{"compound": "m-hafnium oxide", "system": "In_{Hf}–H_{i} pair, total spin moment of 0 μB in the 0 charge state and 1 μB in the -1 charge state", "method": "DFT (r2SCAN)", "remark": "one charge is never the lowest (negative U); one charge would lose its carrier to a band", "mass-weighted displacement ΔQ between the charge states (0/-1) [amu^½ Å]": 2.01, "largest displacement of an atom between the charge states (0/-1) [Å]": 0.17}
{"compound": "diamond cubic Si", "space_group": "Fd-3m", "system": "interstitial F next to interstitial O, net spin 1 μB at charge 0 and 0 μB at charge -1, in a metastable form at charge -1", "method": "hybrid DFT (HSE06)", "remark": "one charge is never the lowest (negative U); one charge would lose its carrier to a band", "mass-weighted displacement ΔQ between the charge states (0/-1) [amu^½ Å]": 1.61, "largest displacement of an atom between the charge states (0/-1) [Å]": 0.28}